DFT results

DFT-r2SCAN run on Zr2NbVC2N2 in Pmm2, 1 + 1 superlattice finished: DOS within ~0.4 eV of EF = 0.389 states/eV per atom
r²SCAN-L run on cubic Laves phase yttrium dialuminide finished: DOS within ~0.4 eV of EF = 0.516 states/eV per atom
vdW-DF2 run on tetragonal MnCuCo4Sn2 in No. 123, 1/1 superlattice (remark: doubtful: it relaxed to a cell whose proportions differ from the given one's by over 8%) finished: magnetic moment per atom = 0.8 μ_B/atom
DFT-HSE06 run on orthorhombic RbKAgP in No. 40 finished: E_f = -0.3 eV atom⁻¹
OFR2 run on orthorhombic V3Ru in No. 63 (remark: doubtful: it includes the strain energy of another functional's geometry) finished: E_f = -0.3 eV atom⁻¹
DFT-PBEsol run on trigonal TaCoNiAl in No. 156, 3/3 superlattice finished: calculated E_gap = 0.0 eV
rVV10 run on HfTaTe2Se2 in Cm finished: atomic volume = 27 Å3/atom
DFT-HSE06 run on triclinic ScGaNb2O8 in No. 2, 2/2 superlattice finished: calculated E_gap = 5.0 eV
AM05 run on orthorhombic Ti3Nb3Si2 in No. 25, 1/1 superlattice finished: E_f = -0.4 eV atom⁻¹
DFT-r2SCAN run on tetragonal ordered Cr4In0.5Ga0.5 in No. 83, 1/1 superlattice (remark: not the ground state; doubtful) finished: calculated density = 8.072 g/cm³, mean nearest-neighbour (NN) spacing = 2.417 angstrom, lattice parameter a = 6.514 angstrom, lattice parameter c = 2.911 angstrom, average distance from Ga to its 14 nearest neighbors = 2.667 angstrom, average distance from In to its 14 nearest neighbors = 2.775 angstrom
DFT-r2SCAN run on HfZrCS in P-6m2 finished: atomic volume = 15 Å3/atom
DFT (LDA) run on trigonal LuAgTe2 in No. 164 finished: calculated E_gap = 0.6 eV
GFN1-xTB (tight binding) run on wurtzite germanium carbide in No. 186 finished: atomic volume = 12 Å3/atom
DFT-r2SCAN run on orthorhombic ZrScCu4Ag6 in No. 31, 2/2 superlattice finished: average distance from Zr to its 16 nearest neighbors = 3.054 angstrom
MS-B86bl run on tetragonal Hf2Sn in No. 140 finished: reflectance R at λ = 589 nm = 48.49 %, optical constant n at 589 nm = 3.688, absorption index k at 589 nm = 2.581, optical constant n at 193 nm = 1.898, absorption index k at 193 nm = 2.979
DFT-PBEsol run on hexagonal KScO2 in No. 194 finished: E_f = -2.9 eV atom⁻¹
DFT-HSE06 run on orthorhombic ordered Ba0.5Sr0.5NiZnSiGe in No. 21, 1/1 superlattice finished: calculated E_gap = 0.0 eV
PET-OMAD-S (machine-learned potential) run on orthorhombic IrSiP in No. 31 finished: Voigt–Reuss–Hill shear modulus = 121.4 GPa, E_VRH = 300.9 GPa, Γ-point frequency of the computational cell's topmost phonon branch = 520.4 cm^-1, ν_VRH = 0.239, polycrystalline longitudinal sound velocity = 6.160 km s⁻¹, S-wave velocity of the polycrystalline material = 3.606 km s⁻¹
DFT-HSE06 run on tetragonal Sr2Pd4ZnGe3 in No. 115 finished: DOS within ~0.4 eV of EF = 0.419 states/eV per atom
PBEsol+DMFT run on L12 TiPt3 finished: maximum long-time d-shell magnetic moment in the paramagnetic phase = 0.103 Bohr magnetons, largest instantaneous d-shell moment m_inst = 1.554 Bohr magnetons, mass enhancement factor = 1.087
r²SCAN+D3(BJ) run on monoclinic ordered Si0.5Ge0.5SSe in No. 12, 2/2 superlattice finished: calculated density = 3.329 g/cm³, mean nearest-neighbour (NN) spacing = 2.229 angstrom, lattice parameter a = 11.10 angstrom, b-axis length = 5.832 angstrom, lattice parameter c = 19.97 angstrom, angle β between the conventional lattice vectors a and c = 94.91 degrees
vdW-DF-cx run on tetragonal Ir2Co3 in No. 139 finished: magnetic moment per atom = 0.7 μ_B/atom
rVV10 run on Mg2Ga2S5, sheet, two layers, parallel, S over a deeper S finished: calculated direct band gap = 1.057 eV
DFT-HSE06 run on Mg2Cd2SSe3 in Cm finished: lattice parameter a = 15.59 angstrom, b-axis length = 4.233 angstrom, lattice parameter c = 7.333 angstrom, calculated density = 4.219 g/cm³, mean nearest-neighbour (NN) spacing = 2.554 angstrom, angle β between the conventional lattice vectors a and c = 118.1 degrees
PBEsol+DMFT run on orthorhombic NbGeO4 in No. 65, 1/1 superlattice finished: maximum long-time d-shell magnetic moment in the paramagnetic phase = 0.174 Bohr magnetons, largest instantaneous d-shell moment m_inst = 1.437 Bohr magnetons, mass enhancement factor = 1.174
DFT-PBEsol run on tetragonal SmCoSi in No. 129 finished: DOS within ~0.4 eV of EF = 2.870 states/eV per atom, spin polarization near EF = 77.42 %, largest local magnetic moment (spin contribution) = 5.487 Bohr magnetons
optB88-vdW run on tetragonal Y3ZrRh4 in No. 123 finished: DOS within ~0.4 eV of EF = 0.575 states/eV per atom
SOGGA run on TaNbRu2Co2Al2 in P-4m2, 1 + 1 superlattice finished: magnetic moment per atom = 0.2 μ_B/atom
AM05 run on monoclinic SrNiPtGe in No. 13, 2/2 superlattice finished: DOS within ~0.4 eV of EF = 0.522 states/eV per atom
DFT-HSE06 run on monoclinic ordered PtSn0.5Ge0.5O in No. 7, 2/2 superlattice finished: mean nearest-neighbour (NN) separation for germanium = 1.826 angstrom, mean nearest-neighbour (NN) separation for tin = 2.030 angstrom
DFT-PBEsol run on Hf2V4AsP in C2/m, 2 + 2 superlattice finished: DOS within ~0.4 eV of EF = 0.614 states/eV per atom
PBEsol+DMFT run on tetragonal PtMn4 in No. 87 (remark: not the ground state) finished: calculated E_gap = 0.0 eV